Calculated properties

We ran r²SCAN on Y2IrCu (space group P21/m) and found that its volume is 21.5 Å³ per atom.

We ran r2SCAN+U on Y3Cu2CmO8 (space group P4mm) and found that its volume is 12.6 Å³ per atom.

When CsSmTiS4 (space group P21/m) is calculated with r2SCAN+rVV10, the volume is 28.4 Å³ per atom.

We ran r²SCAN on Ag5Zn4 (space group I4/mmm) and found that its volume is 15.8 Å³ per atom.